r2SCAN+rVV10 run on layered hexagonal phase of ZnO with a calcium cation fraction of 25%, constrained to stay flat, pinned to the wurtzite polymorph's (0001) surface mesh, biaxial in-plane strain of 0%, cation disorder from a single Zn36Ca12O48 SQS finished: cell volume divided by the number of cation sites = 23.51 Å3, axial ratio c/a = 1.418, average biaxial film stress σf (compressive negative) = -11.5 GPa